GAM run on Mg6YAg4 [P-6m2], neutral Mg vacancy (4-fold site), 33-atom cell finished: density of states within about 0.4 eV of the Fermi level = 0.447 states/eV per atom
r2SCAN+SOC run on Hf₅SnSb₂ [I4/mcm] finished: density of states within about 0.4 eV of the Fermi level = 0.650 states/eV per atom